Calculated properties

Q: What does r2SCAN give for BaPd5Ag7 in Imm2?
A: The interband ε2 (0.5 eV) is 64, the interband ε2 (0.75 eV) is 58, the interband ε2 (1 eV) is 36, the interband ε2 (1.25 eV) is 22, the interband ε2 (1.5 eV) is 16 and the interband ε2 (2 eV) is 13.

Task: estimate the r2SCAN result for Y5Te in P4/mmm.
Answer: interband ε2 (3 eV) 8.5 and interband ε2 (5 eV) 7.1

Q: What does r2SCAN give for ScPd7P2 in I4/mmm?
A: The interband ε2 (0.5 eV) is 28, the interband ε2 (0.75 eV) is 18, the interband ε2 (1 eV) is 14, the interband ε2 (1.25 eV) is 24, the interband ε2 (1.5 eV) is 25 and the interband ε2 (2 eV) is 27.

Q: What does r2SCAN give for CaNiSi2 in R-3m?
A: The interband ε2 (3 eV) is 9.2 and the interband ε2 (5 eV) is 9.9.

Task: estimate the r2SCAN result for V3Mo2B6 in Cmmm.
Answer: interband ε2 (0.5 eV) 90, interband ε2 (0.75 eV) 51, interband ε2 (1 eV) 38, interband ε2 (1.25 eV) 31, interband ε2 (1.5 eV) 24 and interband ε2 (2 eV) 18

Task: estimate the r2SCAN result for PrPtGa in Pnma.
Answer: interband ε2 (0.5 eV) 93, interband ε2 (0.75 eV) 65, interband ε2 (1 eV) 48, interband ε2 (1.25 eV) 32, interband ε2 (1.5 eV) 18 and interband ε2 (2 eV) 13

Task: estimate the r2SCAN result for Hf2Zn2Ga in C2/m.
Answer: interband ε2 (3 eV) 12 and interband ε2 (5 eV) 12

Task: estimate the r2SCAN result for Y5NiCu4 in P4/mmm.
Answer: interband ε2 (0.5 eV) 57, interband ε2 (0.75 eV) 44, interband ε2 (1 eV) 25, interband ε2 (1.25 eV) 14, interband ε2 (1.5 eV) 7.4 and interband ε2 (2 eV) 6.5